{"formula": "Hf2N3Nb", "sg": "P-3m1, trigonal", "case": "under uniaxial strain of +4.5% in the [0001] direction", "xc": "PBE", "density of states within about 0.2 eV of the Fermi energy [states/eV per atom]": 0.333, "uniaxial stress (tension positive) [GPa]": 13.70}
{"formula": "In4N3Sb", "sg": "Pmm2, orthorhombic", "xc": "r2SCAN+D3(BJ)", "remark": "doubtful", "density of states within about 0.2 eV of the Fermi energy [states/eV per atom]": 0.151}
{"formula": "Co2GeSi", "sg": "P4/mmm, tetragonal", "case": "under uniaxial strain of -2% in the [110] direction", "xc": "vdW-DF2", "density of states within about 0.2 eV of the Fermi energy [states/eV per atom]": 0.649, "Fermi-surface average of v_F [10⁵ m/s]": 3.593, "spin polarisation in the vicinity of the Fermi level [%]": -38.22, "maximum local spin moment [Bohr magnetons]": 0.579}
{"formula": "vanadium disulfide", "sg": "P-3m1, trigonal", "case": "lattice parameters set to HfS2 values", "xc": "PBE+D3(BJ)", "density of states within about 0.2 eV of the Fermi energy [states/eV per atom]": 0.927, "Fermi-surface average of v_F [10⁵ m/s]": 1.394, "spin polarisation in the vicinity of the Fermi level [%]": 89.73, "maximum local spin moment [Bohr magnetons]": 1.219}